At the r²SCAN level, Na₃LiSn₂O₆ [#1] shows an ω_max(Γ) of the simulation cell of 693.6 cm^-1.
According to LDA, CdAt2 [P42/nmc] has an ω_max(Γ) of the simulation cell of 160.7 cm^-1.
At the MACE-MPA-0 (machine-learned potential) level, Hf₃VSi₂ [#65] shows an ω_max(Γ) of the simulation cell of 310.2 cm^-1.
At the r²SCAN level, Ga3NSb2 [Cm] shows an ω_max(Γ) of the simulation cell of 593.0 cm^-1.
According to SevenNet-0 (machine-learned potential), Zn₂SnO₄ [#122] has an ω_max(Γ) of the simulation cell of 645.1 cm^-1.
According to PET-MAD-S 1.6 (machine-learned potential), Zr2ZnAgIn2 [P-6m2] has an ω_max(Γ) of the simulation cell of 207.4 cm^-1.
At the SevenNet-l3i5+D3(BJ) (machine-learned potential) level, MgThI₂Br₄ [#12] shows an ω_max(Γ) of the simulation cell of 254.0 cm^-1 and an energy of mixing ΔE_mix (reference states: MgThI₆ and MgThBr₆, both in space group P3̄1m) of 7.138 meV/atom.
According to r²SCAN, Y₂SiGeO₇ [#11] has an ω_max(Γ) of the simulation cell of 1002 cm^-1 and an energy of mixing ΔE_mix (reference states: Y₂Si₂O₇ and Y₂Ge₂O₇, both in space group P21/m) of 0.459 meV/atom.
At the GGA-PBEsol level, InPO₄ [#65] shows an ω_max(Γ) of the simulation cell of 849.4 cm^-1.
At the r²SCAN level, Y₂Si₃N₆ [#12] shows an ω_max(Γ) of the simulation cell of 991.4 cm^-1.
At the HSE level, Li₂MnSnSe₄ [#82] (+3% (001) biaxial strain) shows an ω_max(Γ) of the simulation cell of 332.0 cm^-1, a maximum local spin moment of 4.544 μ_B, an energy difference ΔE with respect to the unstrained lattice of 4.231 meV/atom and an average of the two in-plane principal stresses (tension taken as positive) of 0.844 GPa.
According to r²SCAN, delafossite InCuO₂ has an ω_max(Γ) of the simulation cell of 671.4 cm^-1.